Computed values

Q: What does r2SCAN give for CaV2S4 (space group Pnma)?
A: The spin polarisation in the vicinity of the Fermi level is 99.96 % and the max. atomic spin moment m_s is 1.971 μB.

Q: What does PBEsol give for Ti2ZrCa3O9 (space group P-3m1, trigonal)?
A: The crystallographic density D_x is 4.075 g cm⁻³, the mean nearest-neighbour distance is 2.052 Å, the a is 5.523 Å, the lattice parameter c is 6.961 Å and the average distance from the Ca site to its 12 nearest neighbors is 2.789 Å.

Q: What does WC give for Ti6Ge2Pt (space group P-62m)?
A: The computed bandgap energy is 0.00 eV.

Task: estimate the mBEEF result for A15 Cr3Ge.
Answer: formation energy from the elements 0.08 eV atom⁻¹

Task: estimate the optB86b-vdW result for C2H6N10O2 (space group P-1, triclinic) (remark: doubtful).
Answer: harmonic mean of the directional hole effective masses 5.867 m₀

Q: What does r2SCAN give for Ba3CaTa4Ir4 (space group I4mm)?
A: The mean density of states in a window of roughly ±0.4 eV centred on E_F is 0.800 states/eV per atom.

Q: What does HSE06 give for Mg7SnS6Se2 (space group P3m1, trigonal)?
A: The crystallographic density D_x is 2.688 g cm⁻³, the mean nearest-neighbour distance is 2.490 Å, the a is 4.079 Å, the lattice parameter c is 27.41 Å and the average distance from the Sn site to its 4 nearest neighbors is 2.798 Å.

Q: What does BEEF-vdW give for Al2P4N3As3 (space group Amm2, orthorhombic)?
A: The atomic volume is 18.6 Å3/atom.

Q: What does PET-OMat-S (machine-learned potential) give for Fe2RhOsLa4Si8 (space group Cm, monoclinic)?
A: The atomic volume is 18.6 Å3/atom.

Q: What does PET-OMat-S (machine-learned potential) give for BaCrV2O8 (space group P-3m1)?
A: The lowest ω_opt(Γ) (< 0 if imaginary) is -30.45 1/cm.

Task: estimate the PBEsol result for IrCo3TaTi (space group R3m, rhombohedral).
Answer: formation energy from the elements -0.36 eV atom⁻¹

Task: estimate the PBEsol result for Pb6SiO8 (space group F-43m, cubic).
Answer: electron effective mass m* 0.44 m₀

Task: estimate the r2SCAN result for BiBaS3 (space group Pm-3m, cubic).
Answer: compression modulus 52 GPa

Q: What does PBEsol give for In2Pd4LuMg (space group R-3m, rhombohedral) (+1.5% uniaxial deformation along [0001])?
A: The atomic volume is 17.4 Å3/atom.

Task: estimate the PET-OMat-S (machine-learned potential) result for GdCuAl4Ge2 (space group R-3m).
Answer: formation energy from the elements -0.35 eV atom⁻¹

Task: estimate the HSE06 result for HfTi2CrN4 (space group Cmmm, orthorhombic).
Answer: computed bandgap energy 0.00 eV

Task: estimate the HSE06 result for germanium dioxide (space group C2/m, monoclinic).
Answer: a 11.13 Å, lattice parameter b 15.62 Å, lattice parameter c 9.387 Å, crystallographic density D_x 2.649 g cm⁻³, mean nearest-neighbour distance 1.728 Å and β (conventional cell) 105.3 °
As measured, GeO2 (phase not stated) has a density of 4.228 g/cm³ (298 K).

Q: What does HSE12s give for PdFeP (space group P4/nmm, tetragonal)?
A: The mean density of states in a window of roughly ±0.2 eV centred on E_F is 0.316 states/eV per atom, the spin polarisation in the vicinity of the Fermi level is 25.64 % and the max. atomic spin moment m_s is 2.589 μB.

Task: estimate the vdW-DF2 result for WVGe (space group P4/nmm, tetragonal).
Answer: mean density of states in a window of roughly ±0.2 eV centred on E_F 0.930 states/eV per atom

Q: What does SOGGA give for rubidium fluoride (space group R3m, rhombohedral)?
A: The electron effective mass m* is 0.48 m₀.

Task: estimate the PBEsol result for Ni3VSe4 (space group P-43m, cubic).
Answer: mean density of states in a window of roughly ±0.4 eV centred on E_F 0.859 states/eV per atom

Task: estimate the PET-OMat-S (machine-learned potential) result for ZrPdCoSi2 (space group F222, orthorhombic) (I-4m2 configuration).
Answer: atomic volume 14.8 Å3/atom

Q: What does PBEsol give for Nb3W3Mo2 (space group Cmm2)?
A: The mean density of states in a window of roughly ±0.2 eV centred on E_F is 0.571 states/eV per atom.

Q: What does HSE06+D3 give for arsenic triselenide (space group C2/m, monoclinic)?
A: The computed E_g (direct) is 1.139 eV.
Experimentally, As2Se3 (phase not stated) has a smallest direct gap of 2.0 eV (single crystal, 300 K, optical absorption).